{"formula": "ordered ZrTiAs0.5Sb0.5", "sg": "I4mm, tetragonal", "xc": "PET-OMAD-S (machine-learned potential)", "elastic stiffness constant C44 [GPa]": 48.11, "VRH Poisson's ratio": 0.321, "longitudinal wave speed cL in a polycrystal [km s⁻¹]": 5.112, "vt (polycrystal) [km s⁻¹]": 2.623, "Debye characteristic temperature from elastic data [K]": 330.0}
{"formula": "CsK2InCl6", "sg": "R-3", "xc": "PBEsol", "elastic stiffness constant C44 [GPa]": 6.11, "maximum zone-centre phonon frequency ω_max of the modelled cell [cm-1]": 264.3, "mixing enthalpy with respect to R-3 K3InCl6 and R-3 Cs3InCl6 [meV atom⁻¹]": 10.93, "VRH Poisson's ratio": 0.334, "longitudinal wave speed cL in a polycrystal [km s⁻¹]": 2.998, "vt (polycrystal) [km s⁻¹]": 1.498}
{"formula": "ordered In0.5Ga2.5BP4", "sg": "R3m, rhombohedral", "xc": "MACE-MPA-0 (machine-learned potential)", "elastic stiffness constant C44 [GPa]": 32.03, "VRH Poisson's ratio": 0.305, "Vickers hardness HV from an empirical formula [GPa]": 5.374, "longitudinal wave speed cL in a polycrystal [km s⁻¹]": 5.662, "vt (polycrystal) [km s⁻¹]": 2.997, "Debye characteristic temperature from elastic data [K]": 372.5}
{"formula": "RbInF2Cl2", "sg": "P4/mmm", "xc": "PET-MAD-S 1.6 (machine-learned potential)", "elastic stiffness constant C44 [GPa]": 11.87, "VRH Poisson's ratio": 0.299, "longitudinal wave speed cL in a polycrystal [km s⁻¹]": 4.522, "vt (polycrystal) [km s⁻¹]": 2.420, "Debye characteristic temperature from elastic data [K]": 278.2}
{"formula": "MgCaPt2Al2", "sg": "P-3m1", "xc": "MACE-MPA-0 (machine-learned potential)", "elastic stiffness constant C44 [GPa]": 28.87, "VRH Poisson's ratio": 0.283, "longitudinal wave speed cL in a polycrystal [km s⁻¹]": 3.901, "vt (polycrystal) [km s⁻¹]": 2.146, "Debye characteristic temperature from elastic data [K]": 265.0}
{"formula": "ZnCd5Se3Te3", "sg": "P3m1, trigonal", "xc": "Stillinger-Weber (force field)", "elastic stiffness constant C44 [GPa]": 23.39, "VRH Poisson's ratio": 0.284, "longitudinal wave speed cL in a polycrystal [km s⁻¹]": 3.783, "vt (polycrystal) [km s⁻¹]": 2.078, "Debye characteristic temperature from elastic data [K]": 222.3}
{"formula": "Zn7Se6Te", "sg": "R3m", "xc": "MACE-MPA-0 (machine-learned potential)", "elastic stiffness constant C44 [GPa]": 20.91, "VRH Poisson's ratio": 0.304, "longitudinal wave speed cL in a polycrystal [km s⁻¹]": 4.103, "vt (polycrystal) [km s⁻¹]": 2.175, "Debye characteristic temperature from elastic data [K]": 249.0}
{"formula": "BaZnGa", "sg": "P63/mmc", "xc": "PET-OMat-S (machine-learned potential)", "elastic stiffness constant C44 [GPa]": 13.38, "VRH Poisson's ratio": 0.332, "longitudinal wave speed cL in a polycrystal [km s⁻¹]": 3.066, "vt (polycrystal) [km s⁻¹]": 1.540, "Debye characteristic temperature from elastic data [K]": 166.1}
{"formula": "RuLiCl6", "sg": "R-3, rhombohedral", "xc": "SevenNet-l3i5 (machine-learned potential)", "remark": "not the ground state", "elastic stiffness constant C44 [GPa]": 5.65, "VRH Poisson's ratio": 0.266, "longitudinal wave speed cL in a polycrystal [km s⁻¹]": 2.627, "vt (polycrystal) [km s⁻¹]": 1.483, "Debye characteristic temperature from elastic data [K]": 173.1}
{"formula": "CsRbTe", "sg": "F-43m", "xc": "HSE06", "elastic stiffness constant C44 [GPa]": 4.20, "VRH Poisson's ratio": 0.316, "longitudinal wave speed cL in a polycrystal [km s⁻¹]": 2.274, "vt (polycrystal) [km s⁻¹]": 1.180, "Debye characteristic temperature from elastic data [K]": 102.5}
{"formula": "ScYN2", "sg": "P3m1, trigonal", "xc": "PBEsol", "elastic stiffness constant C44 [GPa]": 141.5, "VRH Poisson's ratio": 0.203, "longitudinal wave speed cL in a polycrystal [km s⁻¹]": 8.397, "vt (polycrystal) [km s⁻¹]": 5.123, "Debye characteristic temperature from elastic data [K]": 721.8}
{"formula": "Sr3Sc4O9", "sg": "R-3", "xc": "MACE-MPA-0 (machine-learned potential)", "elastic stiffness constant C44 [GPa]": 48.12, "VRH Poisson's ratio": 0.278, "longitudinal wave speed cL in a polycrystal [km s⁻¹]": 7.101, "vt (polycrystal) [km s⁻¹]": 3.936, "Debye characteristic temperature from elastic data [K]": 540.6}
{"formula": "ordered Mg0.2Hg0.4Zn0.4O", "sg": "R3m, rhombohedral", "xc": "SevenNet-l3i5 (machine-learned potential)", "elastic stiffness constant C44 [GPa]": 19.94, "VRH Poisson's ratio": 0.380, "longitudinal wave speed cL in a polycrystal [km s⁻¹]": 4.358, "vt (polycrystal) [km s⁻¹]": 1.916, "Debye characteristic temperature from elastic data [K]": 263.2}
{"formula": "AlRuW", "sg": "P3112, trigonal", "xc": "SevenNet-l3i5 (machine-learned potential)", "remark": "doubtful: the cell is unstable against strain in DFT", "elastic stiffness constant C44 [GPa]": 21.53, "VRH Poisson's ratio": 0.417, "longitudinal wave speed cL in a polycrystal [km s⁻¹]": 4.725, "vt (polycrystal) [km s⁻¹]": 1.781, "Debye characteristic temperature from elastic data [K]": 244.4}
{"formula": "FeV5", "sg": "P4/mmm, tetragonal", "xc": "MACE-MPA-0 (machine-learned potential)", "elastic stiffness constant C44 [GPa]": 63.68, "VRH Poisson's ratio": 0.346, "longitudinal wave speed cL in a polycrystal [km s⁻¹]": 6.647, "vt (polycrystal) [km s⁻¹]": 3.226, "Debye characteristic temperature from elastic data [K]": 460.1}
{"formula": "ordered In0.4Ga0.6As0.4Sb0.6", "sg": "R3m, rhombohedral", "xc": "PBEsol", "elastic stiffness constant C44 [GPa]": 24.44, "VRH Poisson's ratio": 0.280, "Vickers hardness HV from an empirical formula [GPa]": 4.043, "longitudinal wave speed cL in a polycrystal [km s⁻¹]": 3.967, "vt (polycrystal) [km s⁻¹]": 2.194, "Debye characteristic temperature from elastic data [K]": 238.3}
{"formula": "AlPt2TiCa", "sg": "I-4m2, tetragonal", "xc": "MACE-MPA-0 (machine-learned potential)", "elastic stiffness constant C44 [GPa]": 29.98, "VRH Poisson's ratio": 0.366, "longitudinal wave speed cL in a polycrystal [km s⁻¹]": 3.980, "vt (polycrystal) [km s⁻¹]": 1.831, "Debye characteristic temperature from elastic data [K]": 228.6}
{"formula": "ordered LiMg0.5Hg0.5N", "sg": "R3m, rhombohedral", "xc": "BEEF-vdW", "elastic stiffness constant C44 [GPa]": 62.95, "VRH Poisson's ratio": 0.253, "longitudinal wave speed cL in a polycrystal [km s⁻¹]": 4.941, "vt (polycrystal) [km s⁻¹]": 2.841, "Debye characteristic temperature from elastic data [K]": 407.6}
{"formula": "Tl4CdSb4S", "sg": "R3m, rhombohedral", "xc": "PBEsol", "elastic stiffness constant C44 [GPa]": 12.94, "VRH Poisson's ratio": 0.335, "longitudinal wave speed cL in a polycrystal [km s⁻¹]": 2.854, "vt (polycrystal) [km s⁻¹]": 1.423, "Debye characteristic temperature from elastic data [K]": 146.2}
{"formula": "AlGaAgNi", "sg": "F-43m, cubic", "xc": "GAM", "elastic stiffness constant C44 [GPa]": 83.89, "direction-averaged Drude plasma frequency [eV]": 6.968, "directionally averaged resistivity–mean free path product [10⁻¹⁶ Ω m²]": 10.51, "VRH Poisson's ratio": 0.335}
{"formula": "Ga2B4As3Sb3", "sg": "P3m1, trigonal", "xc": "PET-OMat-S (machine-learned potential)", "elastic stiffness constant C44 [GPa]": 50.45, "VRH Poisson's ratio": 0.216, "Vickers hardness HV from an empirical formula [GPa]": 8.881, "longitudinal wave speed cL in a polycrystal [km s⁻¹]": 5.416, "vt (polycrystal) [km s⁻¹]": 3.260, "Debye characteristic temperature from elastic data [K]": 400.0}
{"formula": "Pt2Nb3", "sg": "I4/mmm, tetragonal", "xc": "PET-OMat-S (machine-learned potential)", "elastic stiffness constant C44 [GPa]": 80.42, "VRH Poisson's ratio": 0.364, "longitudinal wave speed cL in a polycrystal [km s⁻¹]": 4.714, "vt (polycrystal) [km s⁻¹]": 2.179, "Debye characteristic temperature from elastic data [K]": 284.5}
{"formula": "K2PI5", "sg": "I4mm, tetragonal", "xc": "SevenNet-l3i5 (machine-learned potential)", "elastic stiffness constant C44 [GPa]": 4.65, "VRH Poisson's ratio": 0.291, "longitudinal wave speed cL in a polycrystal [km s⁻¹]": 2.100, "vt (polycrystal) [km s⁻¹]": 1.140, "Debye characteristic temperature from elastic data [K]": 107.3}
{"formula": "CuAl4Si", "sg": "R-3m", "xc": "PET-OMAD-S (machine-learned potential)", "elastic stiffness constant C44 [GPa]": 26.10, "VRH Poisson's ratio": 0.336, "longitudinal wave speed cL in a polycrystal [km s⁻¹]": 6.263, "vt (polycrystal) [km s⁻¹]": 3.112, "Debye characteristic temperature from elastic data [K]": 407.7}
{"formula": "Li2GaVO4", "sg": "I-4", "xc": "MACE-MPA-0 (machine-learned potential)", "elastic stiffness constant C44 [GPa]": 57.29, "VRH Poisson's ratio": 0.304, "longitudinal wave speed cL in a polycrystal [km s⁻¹]": 5.971, "vt (polycrystal) [km s⁻¹]": 3.167, "Debye characteristic temperature from elastic data [K]": 465.8}
{"formula": "K2N3I", "sg": "P4/mbm", "xc": "SevenNet-l3i5 (machine-learned potential)", "elastic stiffness constant C44 [GPa]": 4.88, "VRH Poisson's ratio": 0.302, "longitudinal wave speed cL in a polycrystal [km s⁻¹]": 3.156, "vt (polycrystal) [km s⁻¹]": 1.681, "Debye characteristic temperature from elastic data [K]": 191.2}
{"formula": "MgScSe2", "sg": "R-3m", "xc": "PET-OMat-S (machine-learned potential)", "elastic stiffness constant C44 [GPa]": 46.68, "VRH Poisson's ratio": 0.263, "longitudinal wave speed cL in a polycrystal [km s⁻¹]": 5.151, "vt (polycrystal) [km s⁻¹]": 2.922, "Debye characteristic temperature from elastic data [K]": 351.7}
{"formula": "ordered LiBa0.5Ca0.5P", "sg": "P-3m1, trigonal", "xc": "MACE-MPA-0 (machine-learned potential)", "elastic stiffness constant C44 [GPa]": 33.34, "VRH Poisson's ratio": 0.243, "longitudinal wave speed cL in a polycrystal [km s⁻¹]": 5.249, "vt (polycrystal) [km s⁻¹]": 3.056, "Debye characteristic temperature from elastic data [K]": 359.7}
{"formula": "ordered Si2.5Ge0.5C2", "sg": "I-4, tetragonal", "xc": "PET-MAD-S 1.6 (machine-learned potential)", "elastic stiffness constant C44 [GPa]": 183.9, "VRH Poisson's ratio": 0.181, "Vickers hardness HV from an empirical formula [GPa]": 21.75, "longitudinal wave speed cL in a polycrystal [km s⁻¹]": 10.12, "vt (polycrystal) [km s⁻¹]": 6.311, "Debye characteristic temperature from elastic data [K]": 904.6}
{"formula": "ordered AlP0.2As0.8", "sg": "I-4, tetragonal", "xc": "PET-OMAD-S (machine-learned potential)", "elastic stiffness constant C44 [GPa]": 48.94, "VRH Poisson's ratio": 0.275, "Vickers hardness HV from an empirical formula [GPa]": 5.592, "longitudinal wave speed cL in a polycrystal [km s⁻¹]": 5.878, "vt (polycrystal) [km s⁻¹]": 3.273, "Debye characteristic temperature from elastic data [K]": 385.2}
{"formula": "Sc2PSe", "sg": "P4/mmm, tetragonal", "xc": "PET-OMAD-S (machine-learned potential)", "elastic stiffness constant C44 [GPa]": 37.68, "VRH Poisson's ratio": 0.234, "longitudinal wave speed cL in a polycrystal [km s⁻¹]": 6.077, "vt (polycrystal) [km s⁻¹]": 3.579, "Debye characteristic temperature from elastic data [K]": 444.2}
{"formula": "Mg2Hf3", "sg": "R-3m, rhombohedral", "xc": "MACE-MPA-0 (machine-learned potential)", "elastic stiffness constant C44 [GPa]": 38.76, "VRH Poisson's ratio": 0.322, "longitudinal wave speed cL in a polycrystal [km s⁻¹]": 3.692, "vt (polycrystal) [km s⁻¹]": 1.890, "Debye characteristic temperature from elastic data [K]": 226.3}